First-principles data

When the reaction O-W(NtBu)2(NMe2)* + NH2 → O-W(NtBu)2(NMeCH2)* + NH3 (hydrogen abstraction by a radical; following O-H* + W(NtBu)2(NMe2)2 → O-W(NtBu)2(NMe2)* + HNMe2; the grafted W is bonded to one O of the surface) on low-cristobalite SiO$_2$(101) carrying 4.9 single (Q³) SiOH groups per 100 Å² (1.63 nm² supercell) is calculated with HSE06-D3(BJ)//r²SCAN+rVV10, the calculated electronic gap of the thin slab model with its surface states prior to the reaction step is 5.08 eV, the highest occupied level of the slab relative to the vacuum level before the reaction is -6.15 eV, the lowest unoccupied orbital energy of the unreacted slab on the vacuum scale is -1.07 eV, the calculated thin-slab E$_g$ at the TS including surface states is 2.64 eV, the calculated post-reaction bandgap of the thin slab with surface states included and any volatile product desorbed is 2.20 eV and the vacuum-referenced highest occupied level of the reacted slab once any volatile product has desorbed is -4.53 eV.
When the reaction B(CH3)3(g) → B(CH3)2* + CH3* (dissociative adsorption; the two halves go to the two atoms of one dimer) at whichever two nearby dimer atoms give the lowest path (bare Si and bare Si) on clean Si(001)-2×1 (2.36 nm² cell) is calculated with HSE06-D3(BJ)//r²SCAN+rVV10 (remark: its k-points omit Γ, so the gap may be too wide), the calculated electronic gap of the thin slab model with its surface states prior to the reaction step is 0.94 eV, the highest occupied level of the slab relative to the vacuum level before the reaction is -5.49 eV, the lowest unoccupied orbital energy of the unreacted slab on the vacuum scale is -4.55 eV, the calculated thin-slab E$_g$ at the TS including surface states is 0.99 eV and the calculated thin-slab band gap including surface states with the products adsorbed is 1.00 eV.